Simulation summary

crystal & system & theory & remark & energy of the final state relative to the neutral site alone and a free H atom [eV] \\
\hline
non-defective Si–O linkage near the a-SiO2/a-InGaZnO4 heterointerface (model 2) & 2.1 Å into the amorphous SiO2 from interface 1, total charge 0, reaction: Si-O + a free H atom → Si• + H-O & RPBE & one path at one site in one model; an end point may not be fully relaxed; the path dips below its end; not checked against measurements & 0.48 \\